Calculated properties

Formula; Space group; Theory; Result
SrPtCu2; R3m; r2SCAN; volume 20.7 A^3/atom
TiBi3Tl3S8; R-3m; r2SCAN+rVV10; "Ti 3d electron count per atom (filled states) 2.5; barycentre of the filled part of the Ti 3d band referenced to the valence band edge Ev -2.51 eV; S 3p electron count per atom (filled states) 4.7; barycentre of the filled part of the S 3p band referenced to the valence band edge Ev -2.46 eV"
NiCrP; P-62m; r2SCAN; "Cr 3d electron count per atom (filled states) 5.1; occupied Cr 3d band center relative to the Fermi level -2.23 eV; Ni 3d electron count per atom (filled states) 8.9; occupied Ni 3d band center relative to the Fermi level -2.47 eV; P 3p electron count per atom (filled states) 3.9; occupied P 3p band center relative to the Fermi level -5.26 eV"
Sn3InMg2; P4/mmm; r2SCAN; "spectral position of the reflectivity minimum 720 nm; dip reflectivity R_dip 78 %"
In2MnTeO8; Cmmm; r2SCAN+U; "energy above the convex hull 94 meV per atom; mass per unit volume 6.37 g/cm³; heat of formation with spin-orbit effects included -1.618 eV atom⁻¹"
Ag2YGe2; I4/mmm; r2SCAN; "ε2^inter(3 eV) 12; ε2^inter(5 eV) 8.8"
TiNiLa2S5; Cmc21; HSE06; calculated band gap 0.69 eV
MnNiRhGe; I-4m2; r2SCAN; "Ge NQCC (absolute value) 1.35 MHz; Ge NQR frequency ν_NQR (highest line) 0.224 MHz"